Calculated properties

Within r²SCAN, C on O's site in monoclinic ZrO2 (P21/c) (on the O site with 3 Zr neighbours at a mean 2.09 Å, net spin 2 μB at charge +2 and 1 μB at charge +1, in a metastable form at charge +1) (remark: one charge is never the lowest (negative U); the spin is unsure) is found to have a mass-weighted lattice relaxation ΔQ between the +2 and +1 charge states of 2.07 amu^½ Å and a ΔR_max between charge states +2 and +1 of 0.14 angstrom.

Within HSE, C on N's site next to interstitial H in β-Si3N4 (P63/m) (on the N site with 3 Si neighbours at a mean 1.74 Å, net spin 1 μB at charge -1 and 0 μB at charge -2, in a metastable form at charge -2) (remark: one charge is never the lowest (negative U); the pair isn't bound at some charges) is found to have a mass-weighted lattice relaxation ΔQ between the -1 and -2 charge states of 2.55 amu^½ Å and a ΔR_max between charge states -1 and -2 of 0.27 angstrom.

C_{O} in hexagonal La2O3 (#164) (net spin 1 μB at charge +3 and 2 μB at charge +2, in a metastable form at charge +2) was studied in HISS (remark: one charge is never the lowest (negative U)), where its mass-weighted lattice relaxation ΔQ between the +3 and +2 charge states equals 4.67 amu^½ Å and its ΔR_max between charge states +3 and +2 equals 0.34 angstrom.

Within r²SCAN, Si on Al's site in α-Al2O3 (R-3c) (net spin 0 μB at charge -1 and 1 μB at charge -2) (remark: it has rearranged away from the named sites) is found to have a mass-weighted lattice relaxation ΔQ between the -1 and -2 charge states of 3.35 amu^½ Å and a ΔR_max between charge states -1 and -2 of 0.39 angstrom.

Within HISS, a Cu_{i}-La_{Hf} pair in monoclinic HfO2 (#14) (net spin 0 μB at charge +2 and 1 μB at charge +1, in a metastable form at charge +1) is found to have a mass-weighted lattice relaxation ΔQ between the +2 and +1 charge states of 2.05 amu^½ Å and a ΔR_max between charge states +2 and +1 of 0.12 angstrom.

Within HSE, a V_{O}-F_{O} pair in quartz (SiO2) (#154) (net spin 1 μB at charge 0 and 0 μB at charge -1, in a metastable form at charge -1) is found to have a mass-weighted lattice relaxation ΔQ between the 0 and -1 charge states of 2.92 amu^½ Å and a ΔR_max between charge states 0 and -1 of 0.36 angstrom.

Ir_{In} in bixbyite In2O3 (#206) (on the In site with 6 O neighbours at a mean 2.18 Å, net spin 3 μB at charge +3 and 2 μB at charge +2) was studied in HSE, where its mass-weighted lattice relaxation ΔQ between the +3 and +2 charge states equals 1.79 amu^½ Å and its ΔR_max between charge states +3 and +2 equals 0.11 angstrom.

Within DD-r2SCAN, a V_{C}-Be_{C} pair in C (#227) (net spin 2 μB at charge -2 and 1 μB at charge -3) (remark: an unsure charge correction) is found to have a mass-weighted lattice relaxation ΔQ between the -2 and -3 charge states of 0.62 amu^½ Å and a ΔR_max between charge states -2 and -3 of 0.17 angstrom.

Si on Y's site in cubic Y2O3 (Ia-3) (on the Y site with 6 O neighbours at a mean 2.28 Å, net spin 1 μB at charge 0 and 0 μB at charge -1, in a metastable form at charge -1) was studied in HSE (remark: one charge is never the lowest (negative U)), where its mass-weighted lattice relaxation ΔQ between the 0 and -1 charge states equals 2.49 amu^½ Å and its ΔR_max between charge states 0 and -1 equals 0.15 angstrom.

Within HSE, Si on Hf's site near the interface of Hf0.5Zr0.5O2/SiO2 on Si(001) (0.8 Å into the amorphous SiO2 from interface 2, the first interface of SiO2 with Hf0.5Zr0.5O2, at a site bonded to 5 O) (remark: one site in one model; one charge is only metastable; includes a wider rearrangement of the stack; not converged with the cell's size; this method missed its lab check; includes rebonding) is found to have a 1D configuration coordinate offset ΔQ, charge states 0/-2 of 25.0 amu^½ Å.

Al_In near the a-Al2O3/a-In3GaZn2O8 interface (0.1 Å into the amorphous Al2O3 from interface 1, at a site bonded to 5 O) was studied in HSE (remark: one site in one model; a metastable level; the glass itself may hold the carrier; involves a charge at which the stack's own anions bond to each other; this method missed its lab check; includes rebonding), where its 1D configuration coordinate offset ΔQ, charge states +2/+1 equals 8.8 amu^½ Å.

Te on As's site next to a vacancy of Ga in zinc-blende GaAs (F-43m) (net spin 1 μB at charge -1 and 0 μB at charge -2) was studied in DD-r2SCAN, where its mass-weighted lattice relaxation ΔQ between the -1 and -2 charge states equals 3.23 amu^½ Å and its ΔR_max between charge states -1 and -2 equals 0.24 angstrom.

Within HSE, an O vacancy near the interface of SiO2 on Si0.75Ge0.25(110) strained to Si (4.3 Å into the amorphous SiO2 from interface 1, at a site bonded to 2 Si) (remark: one site in one model; one charge is only metastable; this method missed its lab check; includes rebonding) is found to have a 1D configuration coordinate offset ΔQ, charge states +2/0 of 13.4 amu^½ Å.

C_{O} in ordered Hf0.5Zr0.5O2 (#7) (on the O site with 2 Hf + 2 Zr neighbours at a mean 2.19 Å, net spin 0 μB at charge +2 and 1 μB at charge +1, in a metastable form at charge +2) was studied in DD-r2SCAN (remark: one charge is never the lowest (negative U)), where its mass-weighted lattice relaxation ΔQ between the +2 and +1 charge states equals 3.11 amu^½ Å and its ΔR_max between charge states +2 and +1 equals 0.26 angstrom.

Within HSE, C_{O} in rutile SnO2 (#136) (net spin 1 μB at charge +5 and 0 μB at charge +4, in a metastable form at charge +5) (remark: it has rearranged away from the named sites; one charge is never the lowest (negative U); the same atoms are lower as another defect; an unsure charge correction) is found to have a mass-weighted lattice relaxation ΔQ between the +5 and +4 charge states of 4.64 amu^½ Å and a ΔR_max between charge states +5 and +4 of 0.35 angstrom.

A V_{Si}-Cl_{C} pair in 4H-SiC (on the hexagonal site of Si and the quasi-cubic site of C, net spin 1 μB at charge +2 and 2 μB at charge +1) was studied in r²SCAN (remark: the spin is unsure; may be a broken-symmetry spin state), where its mass-weighted lattice relaxation ΔQ between the +2 and +1 charge states equals 0.72 amu^½ Å and its ΔR_max between charge states +2 and +1 equals 0.07 angstrom.

substitutional Ga on the Si site near the interface of SiO2 on the polar faces of GaN (2.0 Å into the amorphous SiO2 from interface 2, the N face, (000-1), of GaN against SiO2, at a site bonded to 1 N + 3 O) was studied in HSE (remark: one site in one model; involves a charge at which the stack's own anions bond to each other; this method missed its lab check; includes rebonding), where its 1D configuration coordinate offset ΔQ, charge states +1/0 equals 14.4 amu^½ Å.

A Si_{i}-Ge_{Si} pair in Si-I (net spin 0 μB at charge +2 and 1 μB at charge +1) was studied in HISS (remark: one charge is never the lowest (negative U)), where its mass-weighted lattice relaxation ΔQ between the +2 and +1 charge states equals 3.23 amu^½ Å and its ΔR_max between charge states +2 and +1 equals 0.54 angstrom.

Interstitial H in BN (F-43m) (net spin 0 μB at charge +1 and 1 μB at charge 0) was studied in HISS, where its mass-weighted lattice relaxation ΔQ between the +1 and 0 charge states equals 0.90 amu^½ Å and its ΔR_max between charge states +1 and 0 equals 0.47 angstrom.

Within DD-r2SCAN, a F_{i}-Hf_{In} pair in InGaZnO4 (#10) (with its cations ordered, on the In site with 6 O neighbours at a mean 2.19 Å, net spin 1 μB at charge +1 and 0 μB at charge 0, in a metastable form at charge 0) is found to have a mass-weighted lattice relaxation ΔQ between the +1 and 0 charge states of 3.78 amu^½ Å and a ΔR_max between charge states +1 and 0 of 0.21 angstrom.

Within HSE, interstitial O near the interface of amorphous HfO2 on amorphous In2O3 (1.1 Å into the amorphous In2O3 from interface 2, bonded to 2 In + 1 O at charge +2, bonded to 1 Hf + 3 In at charge -2) (remark: one site in one model; one charge is only metastable; the glass itself may hold the carrier; includes a wider rearrangement of the stack; the defect moves or rebonds away from this site; not converged with the cell's size; its depth differs with its charge; this method missed its lab check; includes rebonding) is found to have a 1D configuration coordinate offset ΔQ, charge states +2/+1 of 33.5 amu^½ Å.

Within HSE, In_As in the vicinity of the HfO2/InAs(001) (In-terminated) interface (1.1 Å into the InAs from interface 2, the lower cation-terminated (001) face of InAs against HfO2, at a site bonded to 4 In) (remark: one site in one model; one charge is only metastable; includes a wider rearrangement of the stack; not converged with the cell's size; this method missed its lab check; includes rebonding) is found to have a 1D configuration coordinate offset ΔQ, charge states +4/+2 of 21.4 amu^½ Å.

Within r²SCAN, K_{Ga} in beta-Ga2O3 (on the Ga site with 6 O neighbours at a mean 2.00 Å, net spin 0 μB at charge 0 and 1 μB at charge -1) (remark: one charge is never the lowest (negative U)) is found to have a mass-weighted lattice relaxation ΔQ between the 0 and -1 charge states of 4.70 amu^½ Å and a ΔR_max between charge states 0 and -1 of 0.55 angstrom.

Pt_{Mg} in B1 MgO (net spin 1 μB at charge +1 and 2 μB at charge 0) was studied in r²SCAN, where its mass-weighted lattice relaxation ΔQ between the +1 and 0 charge states equals 1.59 amu^½ Å and its ΔR_max between charge states +1 and 0 equals 0.16 angstrom.